* GeSi (No. 194): WC mean density of states in a window of roughly ±0.2 eV centred on E$_F$ 0.344 states/eV per atom, average electron speed at the Fermi level 11.68 10⁵ m/s
* CGePb$_2$ (No. 186): LAK ΔE$_f$ 1.02 eV atom⁻¹
* AgCuPtZn (No. 99): DFT (PBEsol) electron-phonon resistivity at 300 K 4.8 μΩ cm
* As$_2$CaRhRu (No. 119): optB88-vdW lowest optical phonon frequency at Γ (imaginary shown as negative) 118.4 1/cm
* C15 Co$_2$Zr, under uniaxial strain of +0.8% in the [001] direction: hybrid DFT (HSE06) calculated energy gap 0.00 eV
* Ag$_2$Ga$_2$S$_3$Te (No. 5), +1.5% biaxial strain parallel to (010): revPBE0 volume 24.6 Å³/atom
* La$_3$STe$_2$ (No. 164): hybrid DFT (HSE06) lowest optical phonon frequency at Γ (imaginary shown as negative) 76.21 1/cm
* GeRh$_2$Sb (No. 26): optB86b-vdW mean density of states in a window of roughly ±0.2 eV centred on E$_F$ 0.189 states/eV per atom